{"compound": "Ge2Si3C3Sn2", "space_group": "P3m1", "method": "PET-MAD-S 1.6 (machine-learned potential)", "remark": "doubtful: it includes the strain energy of another functional's geometry", "formation energy [eV/atom]": 0.42}